Calculated properties

Calculations on a neutral native Se interstitial (Seᵢ) in monoclinic Zn₅S₂SeTe₂ [Cm] (relative to the pure elements, supercell of 30 atoms) with r2SCAN+SOC (remark: doubtful: it includes the strain energy of another functional's geometry) yield an energy of formation of 1.84 eV.
Calculations on a neutral Zr vacancy (site 4 of 4) in ScZr4Ni5Sn5 [R3m] (45-atom cell, from the pure elements) with PET-OMAD-S (machine-learned potential) yield an energy of formation of 4.46 eV.